Computed values

Within ωB97M-V/SMD//B3LYP-D4, the second intermediate in the aqueous cleavage of the Ge-O bond of Ge(OH)3-OSiH3 (a cluster model of SiGe's oxide) by H3PO4 (4 further explicit waters, etchant at 1 mol/L, associative path; at this point: adduct) is found to have a Ge-O Wiberg bond order (bond to the leaving group) of 0.27, an intrinsic atomic orbital charge on the central Ge of 1.74 e and an intrinsic atomic orbital charge on the leaving O of -0.84 e.

the second transition state in the aqueous cleavage of the Ge-O bond of Ge(GeH3)(OH)2-OGeH3 (a cluster model of germanium's native oxide) by HCl (3 further explicit waters, etchant at 1 mol/L, its parts already together, associative path; at this point: Ge-O breaks) was studied in ωB97M-V/SMD//B3LYP-D4, where its Ge-O Wiberg bond order (bond to the leaving group) equals 0.08, its intrinsic atomic orbital charge on the central Ge equals 1.16 e and its intrinsic atomic orbital charge on the leaving O equals -0.82 e.

the first transition state in the aqueous cleavage of the Ge-O bond of GeH3-OH by OH⁻ (3 further explicit waters, etchant at 1 mol/L, associative path; at this point: Ge-O forms and H transfer) was studied in ωB97M-V/SMD//B3LYP-D4, where its Ge-O Wiberg bond order (bond to the leaving group) equals 0.63, its intrinsic atomic orbital charge on the central Ge equals 0.80 e, its intrinsic atomic orbital charge on the leaving O equals -0.94 e and its Ge-O Wiberg bond order (forming bond) equals 0.18.

Within ωB97M-V/SMD//B3LYP-D4, the solute Ge(OH)-OGeOH in liquid H2O (bond at the dash intact, prior to any attack) is found to have a Ge-O Wiberg bond order (bond to the leaving group) of 0.89, an intrinsic atomic orbital charge on the central Ge of 0.95 e, an intrinsic atomic orbital charge on the leaving O of -0.91 e, a HOMO energy of -9.144 eV and a LUMO energy (may be a diffuse state) of 0.166 eV.